Calculated properties

According to DFT-r2SCAN, columbite-type zinc metavanadate has a shear modulus of 61 GPa and a Young's modulus of 163 GPa.
At the DFT-r2SCAN level, chromium(IV) oxide (CrO<sub>2</sub>) [No. 62] shows a shear modulus of 67 GPa and a Young's modulus of 172 GPa.
According to r2SCAN+U, Zn<sub>2</sub>Ni<sub>3</sub>O<sub>8</sub> [No. 12] has a shear modulus of 57 GPa and a Young's modulus of 153 GPa.
At the r2SCAN+rVV10 level, SrBi<sub>2</sub>O<sub>6</sub> [No. 162] shows a shear modulus of 39 GPa and a Young's modulus of 101 GPa.
According to r2SCAN+U, Co<sub>2</sub>AuO<sub>4</sub>H [No. 166] has a shear modulus of 78 GPa and a Young's modulus of 209 GPa.
At the DFT-r2SCAN level, Lu5YN6 [C2/m] shows a shear modulus of 150 GPa and a Young's modulus of 353 GPa.
At the DFT-r2SCAN level, Ca3Au7Sn2Ge2 [Imm2] shows a shear modulus of 26 GPa and a Young's modulus of 72 GPa.
According to DFT-r2SCAN, Sc<sub>2</sub>MoB<sub>5</sub> [No. 63] has a shear modulus of 216 GPa and a Young's modulus of 493 GPa.